Computed values

| Formula | System | Method | Remark | Result |
|---|---|---|---|---|
| bilayer of H-MoSeTe (Se-Mo-Te from the bottom) in AbA CbC stacking | atomic planes listed from the bottom, A/B/C for anions and a/b/c for cations | rev-vdW-DF2 with spin-orbit coupling | not checked against measurements | valence band maximum relative to the vacuum above (at K) -4.358 eV; share of the valence band maximum on layer 1 from the bottom 99 %; share of the valence band maximum on layer 2 from the bottom 1 %; conduction band minimum relative to the vacuum above (at K) -3.651 eV; share of the conduction band minimum on layer 1 from the bottom 0.00 %; share of the conduction band minimum on layer 2 from the bottom 100 % |
| a 6-layer stack of WSe2 in AbA BcB CaC BcB AbA BcB stacking | sites lettered from the bottom, anions in capitals | rev-vdW-DF2 with spin-orbit coupling | not checked against measurements | valence band maximum relative to the vacuum above (at Γ) -5.009 eV; share of the valence band maximum on layer 1 from the bottom 3 %; share of the valence band maximum on layer 2 from the bottom 22 %; share of the valence band maximum on layer 3 from the bottom 42 %; share of the valence band maximum on layer 4 from the bottom 26 %; share of the valence band maximum on layer 5 from the bottom 7 % |
| SnSe2(1L)/In2Te3(1L) stack (polar In2Te3, α-In2Se3 prototype) | cells: 2×2 on √3×√3, twist: 30°, polar layer: strained to match, dipole away from SnSe2, sixfold side at the interface | r2SCAN+rVV10 | not checked against measurements | valence band maximum relative to the vacuum above (at 0.50 of the way from Γ to K in the supercell's folded zone) -5.971 eV; share of the valence band maximum on layer 1 from the bottom 100 %; share of the valence band maximum on layer 2 from the bottom 0.00 %; conduction band minimum relative to the vacuum above (at Γ in the supercell's folded zone) -5.269 eV; share of the conduction band minimum on layer 1 from the bottom 1 %; share of the conduction band minimum on layer 2 from the bottom 99 % |
| bilayer of GaSe-type GaInS2 (S-In-Ga-S from the bottom) on PtSe2 in AbC BaaB stacking | bottom-up stacking notation, uppercase anions, strained into a commensurate 1×1 cell | optB86b-vdW | not checked against measurements | valence band maximum relative to the vacuum above -5.418 eV; conduction band minimum relative to the vacuum above -4.303 eV |
| bilayer of BiTeBr (Te-Bi-Br from the bottom) on BiTeBr (Br-Bi-Te from the bottom) in AcB AcB stacking | atomic planes listed from the bottom, A/B/C for anions and a/b/c for cations | LDA | not checked against measurements | valence band maximum relative to the vacuum above -6.007 eV; conduction band minimum relative to the vacuum above -5.031 eV |
| bilayer of PtSSe (S-Pt-Se from the bottom) on PtS2 in AbC BaC stacking | bottom-up stacking notation, uppercase anions, strained into a commensurate 1×1 cell | rev-vdW-DF2 with spin-orbit coupling | not checked against measurements | valence band maximum relative to the vacuum above (at 0.25 of the way from Γ to K) -5.223 eV; share of the valence band maximum on layer 1 from the bottom 36 %; share of the valence band maximum on layer 2 from the bottom 64 %; conduction band minimum relative to the vacuum above (at 0.50 of the way from Γ to M) -4.460 eV; share of the conduction band minimum on layer 1 from the bottom 43 %; share of the conduction band minimum on layer 2 from the bottom 57 % |
| parallel bilayer of H-WTe2 on ZrS2 in AbC AbA stacking | bottom-up stacking notation, uppercase anions, strained into a commensurate 1×1 cell | r2SCAN+rVV10 | not checked against measurements; rough, as the gap is nearly or fully closed | valence band maximum relative to the vacuum above (at K) -4.951 eV; share of the valence band maximum on layer 1 from the bottom 1 %; share of the valence band maximum on layer 2 from the bottom 99 %; conduction band minimum relative to the vacuum above (at M) -4.948 eV; share of the conduction band minimum on layer 1 from the bottom 97 %; share of the conduction band minimum on layer 2 from the bottom 3 % |
| a CuInP2S6-type monolayer of CuGaP2S6 | relaxed from a polar start, dipole pointing up | PBEsol | not checked against measurements; another form is lower than the polar one | valence band maximum relative to the vacuum above -5.766 eV; conduction band minimum relative to the vacuum above -4.177 eV |
| 1T-MgI2 bilayer in the AA (AbC AbC) configuration | atomic planes listed from the bottom, A/B/C for anions and a/b/c for cations | rev-vdW-DF2 | not checked against measurements | valence band maximum relative to the vacuum above -6.530 eV; conduction band minimum relative to the vacuum above -2.966 eV |
| 2D α-In2Se3-like GaInS2Se with the bottom-to-top atomic sequence S-Ga-Se-In-S | reversed form, fourfold metal above, in the cell of the polar form with fourfold metal below | HSE06 on r2SCAN+rVV10 geometries | not checked against measurements | valence band maximum relative to the vacuum above (at 0.25 of the way from Γ to M) -5.814 eV; conduction band minimum relative to the vacuum above (at Γ) -3.994 eV |
| bilayer of PtSSe (S-Pt-Se from the bottom) on PtSe2 in AbC AcB stacking | bottom-up stacking notation, uppercase anions, strained into a commensurate 1×1 cell | HSE06 on r2SCAN+rVV10 geometries | not checked against measurements | valence band maximum relative to the vacuum above (at 0.24 of the way from Γ to K) -5.185 eV; share of the valence band maximum on layer 1 from the bottom 67 %; share of the valence band maximum on layer 2 from the bottom 33 %; conduction band minimum relative to the vacuum above (at 0.50 of the way from Γ to M) -3.999 eV; share of the conduction band minimum on layer 1 from the bottom 20 %; share of the conduction band minimum on layer 2 from the bottom 80 % |
| antiparallel bilayer of H-WTe2 on PtS2 in AbC AcA stacking | bottom-up stacking notation, uppercase anions, strained into a commensurate 1×1 cell | LDA | not checked against measurements | valence band maximum relative to the vacuum above -4.997 eV; conduction band minimum relative to the vacuum above -4.148 eV |
| HfSSe (Se-Hf-S from the top) on ZrS2 in the AbC BcA stacking | bottom-up stacking notation, uppercase anions, strained into a commensurate 1×1 cell | r2SCAN+rVV10 | not checked against measurements | valence band maximum relative to the vacuum above (at Γ) -6.144 eV; share of the valence band maximum on layer 1 from the bottom 0.00 %; share of the valence band maximum on layer 2 from the bottom 100 %; conduction band minimum relative to the vacuum above (at M) -5.363 eV; share of the conduction band minimum on layer 1 from the bottom 88 %; share of the conduction band minimum on layer 2 from the bottom 12 % |
| a bilayer of ZrSSe (S-Zr-Se from the bottom) on SnSe2 in AbC BaC stacking | sites lettered from the bottom, anions in capitals, strained to a common lattice | r2SCAN+rVV10 | not checked against measurements | valence band maximum relative to the vacuum above (at 0.24 of the way from Γ to M) -6.345 eV; share of the valence band maximum on layer 1 from the bottom 99 %; share of the valence band maximum on layer 2 from the bottom 1 %; conduction band minimum relative to the vacuum above (at M) -5.303 eV; share of the conduction band minimum on layer 1 from the bottom 94 %; share of the conduction band minimum on layer 2 from the bottom 6 % |
| a bilayer of GaSe-type Ga2SeTe (Te-Ga-Ga-Se from the bottom) on ZrSe2 in AbC BaaB stacking | sites lettered from the bottom, anions in capitals, strained to a common lattice | HSE06 on r2SCAN+rVV10 geometries | not checked against measurements | valence band maximum relative to the vacuum above (at Γ) -5.651 eV; share of the valence band maximum on layer 1 from the bottom 0.00 %; share of the valence band maximum on layer 2 from the bottom 100 %; conduction band minimum relative to the vacuum above (at M) -5.284 eV; share of the conduction band minimum on layer 1 from the bottom 99 %; share of the conduction band minimum on layer 2 from the bottom 1 % |
| bilayer of GaSe-type In2SeTe (Se-In-In-Te from the bottom) in AbbA CbbC stacking | atomic planes listed from the bottom, A/B/C for anions and a/b/c for cations | r2SCAN+rVV10 | not checked against measurements | valence band maximum relative to the vacuum above (at 0.15 of the way from Γ to K) -5.335 eV; share of the valence band maximum on layer 1 from the bottom 60 %; share of the valence band maximum on layer 2 from the bottom 40 %; conduction band minimum relative to the vacuum above (at Γ) -4.139 eV; share of the conduction band minimum on layer 1 from the bottom 33 %; share of the conduction band minimum on layer 2 from the bottom 67 % |
| bilayer of GaSe-type GaInTe2 (Te-In-Ga-Te from the bottom) on GaSe-type GaInTe2 (Te-Ga-In-Te from the bottom) in AbbA CbbC stacking | atomic planes listed from the bottom, A/B/C for anions and a/b/c for cations | HSE06 on r2SCAN+rVV10 geometries | not checked against measurements | valence band maximum relative to the vacuum above (at 0.15 of the way from Γ to K) -5.367 eV; share of the valence band maximum on layer 1 from the bottom 50 %; share of the valence band maximum on layer 2 from the bottom 50 %; conduction band minimum relative to the vacuum above (at Γ) -3.749 eV; share of the conduction band minimum on layer 1 from the bottom 50 %; share of the conduction band minimum on layer 2 from the bottom 50 % |
| monolayer PbSnSSe in the SnS structure (Sn, S above, Pb, Se below) | initialized with a polar distortion and relaxed | LDA | not checked against measurements | valence band maximum relative to the vacuum above -4.803 eV; conduction band minimum relative to the vacuum above -3.693 eV |
| antiparallel bilayer of CdI2-type ZnCl2 with AbC AcB stacking | atomic planes listed from the bottom, A/B/C for anions and a/b/c for cations | LDA | not checked against measurements | valence band maximum relative to the vacuum above -7.782 eV; conduction band minimum relative to the vacuum above -3.332 eV |
| bilayer of SnSSe (Se-Sn-S from the bottom) on SnSe2 in AbC AcB stacking | bottom-up stacking notation, uppercase anions, strained into a commensurate 1×1 cell | HSE06 on r2SCAN+rVV10 geometries | not checked against measurements | valence band maximum relative to the vacuum above (at 0.24 of the way from Γ to M) -6.732 eV; share of the valence band maximum on layer 1 from the bottom 96 %; share of the valence band maximum on layer 2 from the bottom 4 %; conduction band minimum relative to the vacuum above (at M) -5.348 eV; share of the conduction band minimum on layer 1 from the bottom 58 %; share of the conduction band minimum on layer 2 from the bottom 42 % |
| PtS2 monolayer on a polar CuBiP2S6 monolayer | √3×√3 supercell stacked on 1×1 with a 30° rotation, lattice mismatch taken up by the polar layer, whose dipole points away from the PtS2 on its side without Cu | rev-vdW-DF2 | not checked against measurements | valence band maximum relative to the vacuum above -6.353 eV; conduction band minimum relative to the vacuum above -4.813 eV |
| a bilayer of PtSSe (Se-Pt-S from the bottom) on H-MoTe2 in AbA BaC stacking | sites lettered from the bottom, anions in capitals, strained to a common lattice | rev-vdW-DF2 | not checked against measurements | valence band maximum relative to the vacuum above -6.024 eV; conduction band minimum relative to the vacuum above -5.124 eV |
| bilayer of GaSe-type GaInS2 (S-Ga-In-S from the bottom) on GaSe in AbbA CbbC stacking | bottom-up stacking notation, uppercase anions, strained into a commensurate 1×1 cell | HSE06 on r2SCAN+rVV10 geometries | not checked against measurements | valence band maximum relative to the vacuum above (at 0.14 of the way from Γ to K) -6.553 eV; share of the valence band maximum on layer 1 from the bottom 72 %; share of the valence band maximum on layer 2 from the bottom 28 %; conduction band minimum relative to the vacuum above (at Γ) -4.315 eV; share of the conduction band minimum on layer 1 from the bottom 10 %; share of the conduction band minimum on layer 2 from the bottom 90 % |
| bilayer of GaSe-type GaInS2 (S-In-Ga-S from the bottom) on SnS2 in AbC AccA stacking | bottom-up stacking notation, uppercase anions, strained into a commensurate 1×1 cell | r2SCAN+rVV10 | not checked against measurements | valence band maximum relative to the vacuum above (at 0.28 of the way from Γ to K) -6.324 eV; share of the valence band maximum on layer 1 from the bottom 15 %; share of the valence band maximum on layer 2 from the bottom 85 %; conduction band minimum relative to the vacuum above (at M) -4.769 eV; share of the conduction band minimum on layer 1 from the bottom 97 %; share of the conduction band minimum on layer 2 from the bottom 3 % |